1. monoclinic HfO2(-111):S (0.8 S per nm² in place of O, initially bare), recoil ejection of Hf from the surface, kick along the outward normal to the Hf atom, which has 5 Hf-O and 1 Hf-S bonds to the surface and lies 1.13 Å below the highest atom, 1.31 nm² cell at 0 K, one trajectory after a recoil of 17.93 eV, the departing fragment being the kicked atoms with any ligands that hung on them, less any that have broken away: r2SCAN molecular dynamics vertical rise of the escaping fragment at 129.43 fs 3.50 Å, vertical rise of the escaping fragment at 170.8 fs 4.00 Å, vertical rise of the escaping fragment at 231.33 fs 4.51 Å, vertical rise of the escaping fragment at 284.56 fs 5.01 Å
2. initially bare wurtzite ZnO(10-10), then modified (O replaced by 2 F: 0.7 per nm²), recoil ejection of Zn from the surface, kick along the outward normal to the Zn atom, which has 2 Zn-O and 2 Zn-F bonds to the surface and lies 1.36 Å below the highest atom, 1.34 nm² cell at 0 K, one trajectory after a recoil of 9.324 eV, the departing fragment being the kicked atoms with any ligands that hung on them, less any that have broken away: r2SCAN molecular dynamics vertical rise of the escaping fragment at 10.09 fs 0.51 Å, vertical rise of the escaping fragment at 22.37 fs 1.04 Å, vertical rise of the escaping fragment at 37.25 fs 1.55 Å, vertical rise of the escaping fragment at 54.99 fs 2.06 Å, vertical rise of the escaping fragment at 72.99 fs 2.50 Å, vertical rise of the escaping fragment at 96.99 fs 3.05 Å